DFT results

Ir4Al3Sn3 (P2/m, #10) / PET-OMat-S (machine-learned potential) / shear modulus (Hill average): 55.47 GPa / Young's modulus (Hill average): 148.1 GPa / highest zone-centre vibration of the computed cell: 294.0 cm⁻¹ / Poisson's ratio (Hill average): 0.335 / longitudinal speed of sound in a polycrystal: 4.484 km/s / transverse speed of sound in a polycrystal: 2.232 km/s
Ba4AgIn (P4/mmm, #123) / PET-OMat-S (machine-learned potential) / shear modulus (Hill average): 6.50 GPa / Young's modulus (Hill average): 16.82 GPa / elastic constant C11: 23.98 GPa / elastic constant C12: 12.80 GPa / elastic constant C13: 8.79 GPa / elastic constant C33: 16.79 GPa
PbSiO3 (Pm-3m) / PBEsol / shear modulus (Hill average): 130.3 GPa / Young's modulus (Hill average): 326.6 GPa / elastic constant C11: 305.7 GPa / elastic constant C12: 177.7 GPa / elastic constant C44: 208.9 GPa / Poisson's ratio (Hill average): 0.253 [experiment: PbSiO3 (amorphous): Young's modulus 44.08 GPa]
Li9SbAs2 (Immm) / MACE-MPA-0 (machine-learned potential) / shear modulus (Hill average): 28.47 GPa / Young's modulus (Hill average): 69.10 GPa / highest zone-centre vibration of the computed cell: 421.8 cm⁻¹ / energy of mixing from Li3Sb and Li3As in the Fm-3m structure: 8.864 meV/atom / Poisson's ratio (Hill average): 0.214 / longitudinal speed of sound in a polycrystal: 5.129 km/s
ordered Cd0.25Hg0.75Te (Pmn21, #31) / Stillinger-Weber (force field) / shear modulus (Hill average): 15.70 GPa / Young's modulus (Hill average): 41.92 GPa / Poisson's ratio (Hill average): 0.335 / longitudinal speed of sound in a polycrystal: 2.900 km/s / transverse speed of sound in a polycrystal: 1.444 km/s / elastic Debye temperature: 149.2 K
Hf2Sn3Se10 (C2/m, #12) / r2SCAN+D3(BJ) / shear modulus (Hill average): 18.98 GPa / Young's modulus (Hill average): 47.39 GPa / Poisson's ratio (Hill average): 0.248
Y4ScAu5 (P4/mmm, #123) / SevenNet-l3i5 (machine-learned potential) / shear modulus (Hill average): 21.42 GPa / Young's modulus (Hill average): 59.45 GPa / elastic constant C11: 107.5 GPa / elastic constant C12: 74.11 GPa / elastic constant C13: 78.75 GPa / elastic constant C33: 117.3 GPa
Ag8Al (I4/mmm, #139) / EAM (force field) / shear modulus (Hill average): 29.81 GPa / Young's modulus (Hill average): 81.35 GPa / elastic constant C11: 151.3 GPa / elastic constant C12: 60.06 GPa / elastic constant C13: 88.77 GPa / elastic constant C33: 121.6 GPa
tetragonal InTe (I4/mcm) / PBEsol / shear modulus (Hill average): 17.55 GPa / Young's modulus (Hill average): 43.40 GPa / elastic constant C11: 43.68 GPa / elastic constant C12: 15.07 GPa / elastic constant C13: 17.37 GPa / elastic constant C33: 64.52 GPa
Hf3Ta3NbC7 (I4mm, #107) / PET-MAD-S 1.6 (machine-learned potential) / shear modulus (Hill average): 161.0 GPa / Young's modulus (Hill average): 395.7 GPa / elastic constant C11: 455.6 GPa / elastic constant C12: 202.6 GPa / elastic constant C13: 74.54 GPa / elastic constant C33: 574.7 GPa
RuNi2Cu2Al5 (Amm2, #38) / SevenNet-l3i5 (machine-learned potential) / shear modulus (Hill average): 37.33 GPa / Young's modulus (Hill average): 103.7 GPa / Poisson's ratio (Hill average): 0.388 / longitudinal speed of sound in a polycrystal: 5.726 km/s / transverse speed of sound in a polycrystal: 2.446 km/s / elastic Debye temperature: 352.0 K
Co2Ni2PdSi10 (Imm2, #44) / PET-OMat-S (machine-learned potential) / shear modulus (Hill average): 39.44 GPa / Young's modulus (Hill average): 108.6 GPa / highest zone-centre vibration of the computed cell: 400.6 cm⁻¹ / energy of mixing from Co2Ni3Si10 and Co2Pd3Si10 in the Immm structure: 4.286 meV/atom / Poisson's ratio (Hill average): 0.377 / longitudinal speed of sound in a polycrystal: 6.278 km/s
ordered Ba0.5Sr0.5O (P4/mmm, #123) / PBEsol+D3 / shear modulus (Hill average): 49.63 GPa / Young's modulus (Hill average): 125.0 GPa / elastic constant C11: 147.8 GPa / elastic constant C12: 64.21 GPa / elastic constant C13: 44.73 GPa / elastic constant C33: 177.0 GPa
Ta2NbP (Cmcm, #63) / PET-OMAD-S (machine-learned potential) / shear modulus (Hill average): 84.31 GPa / Young's modulus (Hill average): 221.5 GPa / Poisson's ratio (Hill average): 0.314 / longitudinal speed of sound in a polycrystal: 4.985 km/s / transverse speed of sound in a polycrystal: 2.597 km/s / elastic Debye temperature: 342.4 K
FePdSb4 (P21/c) / PET-OMat-S (machine-learned potential) / shear modulus (Hill average): 25.22 GPa / Young's modulus (Hill average): 68.16 GPa / Poisson's ratio (Hill average): 0.351 / longitudinal speed of sound in a polycrystal: 3.689 km/s / transverse speed of sound in a polycrystal: 1.766 km/s / elastic Debye temperature: 210.3 K
Mn2CoRh5Al8 (I4/mmm) / MACE-MPA-0 (machine-learned potential) / shear modulus (Hill average): 93.02 GPa / Young's modulus (Hill average): 231.2 GPa / highest zone-centre vibration of the computed cell: 345.1 cm⁻¹ / energy of mixing from MnCo3Al4 and MnRh3Al4 in the P4/mmm structure: 9.143 meV/atom / Poisson's ratio (Hill average): 0.243 / longitudinal speed of sound in a polycrystal: 6.215 km/s
TiNi4Al5 (P4/mmm, #123) / MEAM (force field) (remark: doubtful: it relaxed to a cell whose proportions differ from the given one's by over 8%) / shear modulus (Hill average): 78.65 GPa / Young's modulus (Hill average): 201.7 GPa / elastic constant C11: 211.1 GPa / elastic constant C12: 103.0 GPa / elastic constant C13: 136.9 GPa / elastic constant C33: 223.9 GPa
Ba2Mg2AlGa (Imma, #74) / PET-OMAD-S (machine-learned potential) / shear modulus (Hill average): 12.13 GPa / Young's modulus (Hill average): 31.15 GPa / highest zone-centre vibration of the computed cell: 233.6 cm⁻¹ / energy of mixing from BaMgGa and BaMgAl in the P4/nmm structure: 2.282 meV/atom / Poisson's ratio (Hill average): 0.284 / longitudinal speed of sound in a polycrystal: 3.242 km/s
W3MoSi8 (Cmmm) / PET-OMat-S (machine-learned potential) / shear modulus (Hill average): 159.5 GPa / Young's modulus (Hill average): 382.6 GPa / Poisson's ratio (Hill average): 0.199
Ba2As3P3 (Cm) / PET-OMat-S (machine-learned potential) / shear modulus (Hill average): 19.79 GPa / Young's modulus (Hill average): 50.24 GPa / highest zone-centre vibration of the computed cell: 341.7 cm⁻¹ / energy of mixing from BaP3 and BaAs3 in the C2/m structure: 33.17 meV/atom / Poisson's ratio (Hill average): 0.269 / longitudinal speed of sound in a polycrystal: 3.735 km/s
Ca2Ag2Al5Ga (Amm2, #38) / PET-MAD-S 1.6 (machine-learned potential) / shear modulus (Hill average): 35.54 GPa / Young's modulus (Hill average): 90.63 GPa / highest zone-centre vibration of the computed cell: 359.8 cm⁻¹ / energy of mixing from CaAgGa3 and CaAgAl3 in the I4mm structure: -32.11 meV/atom / Poisson's ratio (Hill average): 0.275 / longitudinal speed of sound in a polycrystal: 5.282 km/s
La2CoAlO6 (R-3) / MACE-MPA-0 (machine-learned potential) / shear modulus (Hill average): 30.99 GPa / Young's modulus (Hill average): 86.53 GPa / elastic constant C11: 218.6 GPa / elastic constant C12: 111.8 GPa / elastic constant C13: 81.45 GPa / elastic constant C33: 260.7 GPa
Zn3Al3As2PS3 (Cm, #8) / PET-OMat-S (machine-learned potential) / shear modulus (Hill average): 37.49 GPa / Young's modulus (Hill average): 94.84 GPa / highest zone-centre vibration of the computed cell: 431.1 cm⁻¹ / energy of mixing from ZnAlAsS and ZnAlPS in the R3m structure: -0.083 meV/atom / Poisson's ratio (Hill average): 0.265 / longitudinal speed of sound in a polycrystal: 5.727 km/s
AgZn2GaS4 (I-42m) / PET-MAD-S 1.6 (machine-learned potential) / shear modulus (Hill average): 25.58 GPa / Young's modulus (Hill average): 68.32 GPa / elastic constant C11: 92.43 GPa / elastic constant C12: 59.71 GPa / elastic constant C13: 58.75 GPa / elastic constant C33: 84.91 GPa
Ag4Cu3Pd3 (Cmmm) / EAM (force field) / shear modulus (Hill average): 38.31 GPa / Young's modulus (Hill average): 105.1 GPa / highest zone-centre vibration of the computed cell: 206.9 cm⁻¹ / Poisson's ratio (Hill average): 0.372 / longitudinal speed of sound in a polycrystal: 4.234 km/s / transverse speed of sound in a polycrystal: 1.913 km/s
LaTaGe (P4/nmm) / MACE-MPA-0 (machine-learned potential) / shear modulus (Hill average): 34.68 GPa / Young's modulus (Hill average): 91.22 GPa / elastic constant C11: 123.5 GPa / elastic constant C12: 99.25 GPa / elastic constant C13: 43.67 GPa / elastic constant C33: 128.8 GPa
Ta3VCu2 (Amm2, #38) / PET-OMAD-S (machine-learned potential) / shear modulus (Hill average): 47.00 GPa / Young's modulus (Hill average): 129.5 GPa / highest zone-centre vibration of the computed cell: 246.3 cm⁻¹ / Poisson's ratio (Hill average): 0.377 / longitudinal speed of sound in a polycrystal: 4.218 km/s / transverse speed of sound in a polycrystal: 1.872 km/s
RbSrSb (P4/nmm) / optB88-vdW / shear modulus (Hill average): 7.29 GPa / Young's modulus (Hill average): 19.07 GPa / elastic constant C11: 30.82 GPa / elastic constant C12: 4.68 GPa / elastic constant C13: 12.67 GPa / elastic constant C33: 28.17 GPa
Ti2MoC3 (Pnma, #62) / PET-OMat-S (machine-learned potential) / shear modulus (Hill average): 181.9 GPa / Young's modulus (Hill average): 446.3 GPa / Poisson's ratio (Hill average): 0.227 / longitudinal speed of sound in a polycrystal: 9.135 km/s / transverse speed of sound in a polycrystal: 5.432 km/s / elastic Debye temperature: 825.1 K
CaMg2S3 (Immm, #71) / PET-OMat-S (machine-learned potential) / shear modulus (Hill average): 43.77 GPa / Young's modulus (Hill average): 107.5 GPa / Poisson's ratio (Hill average): 0.228 / longitudinal speed of sound in a polycrystal: 6.917 km/s / transverse speed of sound in a polycrystal: 4.108 km/s / elastic Debye temperature: 501.2 K
BaSr2Zn4 (Immm, #71) / PET-OMat-S (machine-learned potential) / shear modulus (Hill average): 10.26 GPa / Young's modulus (Hill average): 27.05 GPa / Poisson's ratio (Hill average): 0.319 / longitudinal speed of sound in a polycrystal: 2.958 km/s / transverse speed of sound in a polycrystal: 1.526 km/s / elastic Debye temperature: 162.1 K
Sb2TeSe2 (C2/m, #12) / BEEF-vdW / shear modulus (Hill average): 11.92 GPa / Young's modulus (Hill average): 28.44 GPa / highest zone-centre vibration of the computed cell: 187.3 cm⁻¹ / energy of mixing from Sb2Te3 and Sb2Se3 in the R-3m structure: -8.785 meV/atom / Poisson's ratio (Hill average): 0.193 / longitudinal speed of sound in a polycrystal: 2.372 km/s